Calculated properties

According to r²SCAN, Ti₃Ni₂Ir₂ (#12) has an unscreened intraband plasma energy of 2.91 eV, a lowest of the three principal unscreened plasma energies of 2.78 eV, a position of the lowest plasmon resonance of 13.52 eV, a solar absorptance α_s (opaque) of 40 %, a T_vis of a 10 nm film of 14 % and a hyperbolic window width of 0.00 eV.
According to r²SCAN, CoZn (#51) has an unscreened intraband plasma energy of 3.68 eV, a lowest of the three principal unscreened plasma energies of 3.42 eV, a position of the lowest plasmon resonance of 13.73 eV, a −ε′/ε″ (633 nm) of 0.30, a solar absorptance α_s (opaque) of 38 % and a T_vis of a 10 nm film of 24 %.